According to hybrid DFT (HSE06), Be on C's site next to Ge on C's site in C (Fd-3m) has a net spin moment at charge 0 of 0 μB, a net spin moment at charge -1 of 1 μB and a net spin moment at charge -2 of 0 μB.

According to r2SCAN with HSE06 band edges, a chlorine vacancy defect in Ca$_2$VO$_4$Cl (Pbcm) (at the allowed chemical potentials that minimize its formation energy) (remark: further charges may be stable) has a formation energy (charge +1, Fermi level at VBM) of -3.13 eV and a formation energy (charge 0, Fermi level at VBM) of 0.32 eV.

At the hybrid DFT (HSE06) level, a sulfur-for-nitrogen substitution in Rb$_2$Pt(CN)$_4$ (Imma) (at (x, y, z) = (0.25, 0.53, 0.25), Wyckoff 8g) shows a trap level E$_t$ − E$_v$ (+1/0) of 2.08 eV and a trap depth E$_c$ − E$_t$ (+1/0) of 1.40 eV.

At the DD-RSH-CAM level, an oxygen vacancy defect in BaY$_2$Si$_2$O$_7$F$_2$ (P$\bar{1}$) (crystallographic site 2i, (x, y, z) = (0.29, 0.55, 0.64)) (remark: further charges may be stable) shows a trap level E$_t$ − E$_v$ (+2/0) of 5.21 eV, a trap depth E$_c$ − E$_t$ (+2/0) of 3.83 eV, a trap level E$_t$ − E$_v$ (0/-1) of 7.80 eV and a trap depth E$_c$ − E$_t$ (0/-1) of 1.24 eV.

At the DFT (r2SCAN) level, the (010) surface of Ir3Si5 (P21/c) (ending in half a plane of Ir2Si2 over Si, 2 Ir, Si, Si, 2 Si, 2 Ir, Si, Si, Ir, 2 Si, 2 Si, Ir, Si, Si, 2 Ir, 2 Si, Si, Si, 2 Ir, Si, Ir2Si2 and Si) shows a surface formation energy of 1.95 J/m².

According to DFT (r2SCAN), Ag$_2$CuAsS$_4$ (I$\bar{4}$) has an As–S nearest-neighbor distance of 2.22 angstrom, a Cu–S nearest-neighbor distance of 2.28 angstrom and an Ag–S nearest-neighbor distance of 2.53 angstrom.

According to r2SCAN+rVV10, the (512) surface of Ba3SrCa2Te6 (C2/m) (ending in Ba2SrCaTe4 (out of Ba3SrCa2Te6) over Ba3SrCa2Te6, from the bulk band edges) has a VBM depth below vacuum of 4.54 eV.

According to r2SCAN+rVV10, the (100) surface of perovskite BaZrS3 (Pnma) (ending in 2 S over Ba) has a height of occupied surface states above the valence-band maximum (VBM) of 0.26 eV and an isotropic surface stress f (tensile positive) of 0.5 N/m.

At the DFT (r2SCAN) level, a random alloy of Ga0.938Fe0.062P (F-43m) shows an alloy formation energy relative to the end members of 9.7 meV per atom, a symmetric Margules parameter W of 0.332 eV per shared site, a net spin moment m$_s$ of 0.00 μ_B/atom, a density ρ of 4.10 g/cc and a V/V$_{Vegard}$ − 1 of 0.8 %.

At the r2SCAN+rVV10 level, La$_4$P$_2$Se (R$\bar{3}$m) shows an energy of exfoliation of 78.9 meV Å⁻², an E$_{exf}$ of 175 meV per atom, a monolayer density of states at the Fermi level of 0.80 per eV per atom, a Φ$_{monolayer}$ of 3.20 eV and a net magnetic moment of the monolayer of 2.33 μB per formula unit.

At the DFT (r2SCAN) level, MgHfZrPd(101) (P4mm) (a half layer of Hf termination above Zr) shows a work function Φ of 3.51 eV.

At the r2SCAN with HSE06 band edges level, a gallium-on-germanium antisite defect in α-Ga$_4$GeO$_8$ (remark: further charges may be stable) shows a number of unpaired electrons in the 0 charge state of 1 and a number of unpaired electrons in the -1 charge state of 0.00.

According to r2SCAN+rVV10 with HSE06 band edges, a fluorine-for-selenium substitution in příbramite (CuSbSe$_2$) (Pnma) (Wyckoff position 4c at (0.38, 0.25, 0.6), growth conditions giving the defect its lowest formation energy) has a formation energy (charge +1, Fermi level at VBM) of 0.65 eV, a formation energy (charge 0, Fermi level at VBM) of 1.78 eV and a formation energy (charge -1, Fermi level at VBM) of 2.20 eV.

At the DFT (r2SCAN) level, Pb$_2$MoO$_5$(11$\bar{1}$) (C2/m) (Pb termination above O, from the bulk band edges) shows an electron affinity χ of 2.05 eV.

At the DFT (r2SCAN) level, a dilute Ti impurity in Nb$_4$AlC$_3$ (P6$_3$/mmc) (remark: it replaces Nb) shows an enthalpy of solution at saturation of -0.26 eV and a volume difference relative to the pure host of -2.8 Å³ per solute atom.

At the r2SCAN with HSE06 band edges level, a lithium-for-beryllium substitution in ordered BeTe$_{0.75}$Se$_{0.25}$ (P$\bar{4}$m2) (Wyckoff position 2g (0, 0.5, 0.61), chemical potential limit giving the lowest defect formation energy) shows a formation energy with the Fermi level at midgap of -0.07 eV.

At the DFT (r2SCAN) level, Mg$_2$In$_3$Sn$_3$(010) (Pmmm) (a half layer of Mg$_2$Sn$_2$ termination above In$_3$Sn) shows a work function Φ of 3.83 eV.

According to DFT (r2SCAN), a neutral scandium vacancy defect in Sc$_2$Mg$_2$Cu$_2$AuZn (P$\bar{4}$m2) (Sc-rich growth conditions) has an unrelaxed formation energy E$_f$ of 2.84 eV and a change in net magnetic moment of 0.0 μB.

At the hybrid DFT (HSE06) level, a randomly substituted solid solution of Ni$_2$Si$_{0.125}$Ge$_{0.875}$O$_4$ (Fd$\bar{3}$m) shows a calculated electronic band gap of 4.02 eV.

According to hybrid DFT (HSE06), a randomly substituted solid solution of SrSi$_{0.875}$Ge$_{0.125}$O$_3$ (C2/c) has a calculated electronic band gap of 6.15 eV.

According to r2SCAN+rVV10 with HSE06 band edges, a niobium-for-indium substitution in zinc-blende InAs (F$\bar{4}$3m) (at the allowed chemical potentials that minimize its formation energy) has a formation energy with the Fermi level at midgap of 2.09 eV.

At the DFT (r2SCAN) level, Ca$_2$Fe$_2$Si$_2$C(001) (C2/m) (Ca termination above Si) shows a work function Φ of 2.71 eV.

At the hybrid DFT (HSE06) level, the (010) surface of Ba2FeO4 (P21/c) (ending in BaO over BaO, from the bulk band edges) shows a VBM depth below vacuum of 4.57 eV.

According to r2SCAN+U+rVV10, monoclinic MnSO$_3$·3H$_2$O(001) (a half layer of H termination above a half layer of H and O) has an out-of-plane displacement of outer hydrogen atoms (positive away from the slab centre) of -0.78 angstrom.